Computed values

revPBE+D3(BJ) gives ordered LiCl0.5Br0.5 (P3m1) (-1% (0001) biaxial strain) a wavenumber of the lowest-lying optical phonon at the Brillouin zone centre (negative if imaginary) of 53.07 1/cm and a mean high-frequency relative permittivity of 2.665.
PBE gives wurtzite CdSe a wavenumber of the lowest-lying optical phonon at the Brillouin zone centre (negative if imaginary) of 34.53 1/cm.
PBEsol predicts that SnCuPF (P4/mmm) has a wavenumber of the lowest-lying optical phonon at the Brillouin zone centre (negative if imaginary) of -76.08 1/cm.
PBEsol predicts that SnSi2O6 (C2/c) ((100) in-plane biaxial strain of +1%, no out-of-plane cell relaxation) has a wavenumber of the lowest-lying optical phonon at the Brillouin zone centre (negative if imaginary) of 119.5 1/cm, a mean high-frequency relative permittivity of 3.096 and an orientationally averaged refractive index in the long-wavelength limit of 1.760.
GFN1-xTB (tight binding) predicts that ordered Ge0.625Si0.375 (P3m1) has a wavenumber of the lowest-lying optical phonon at the Brillouin zone centre (negative if imaginary) of 47.54 1/cm.
CHGNet 0.3.0 (machine-learned potential) predicts that Hf2Ag (I4/mmm) (-1.5% (001) biaxial strain) (remark: doubtful: it relaxed to a cell whose proportions differ from the given one's by over 8%) has a wavenumber of the lowest-lying optical phonon at the Brillouin zone centre (negative if imaginary) of 69.85 1/cm.
MACE-MPA-0 (machine-learned potential) predicts that ZrSi3O8 (P2/m) has a wavenumber of the lowest-lying optical phonon at the Brillouin zone centre (negative if imaginary) of 169.0 1/cm.
PBEsol predicts that Sc2Te3 (C2/c) has a wavenumber of the lowest-lying optical phonon at the Brillouin zone centre (negative if imaginary) of 67.48 1/cm.